When the reaction Ir(acac)3(g) + 9/2 Al(CH3)2Cl(g) → IrAl3(s) + 3/2 AlCl3(g) + 3 CH2CCHCCH(g) + 6 CO(g) + 27/2 H2(g) + 3 CH3(g) (acac: acetylacetonate) is calculated with optB88-vdW//rev-vdW-DF2 (remark: this method missed its lab check, putting depositions too far uphill), the ΔE_rxn (electronic) is 26.71 eV, the ΔG_rxn (200 °C, each gas at 1 bar) is 9.40 eV, the ΔG_rxn (300 °C, each gas at 1 bar) is 6.52 eV and the ΔG_rxn (400 °C, each gas at 1 bar) is 3.62 eV.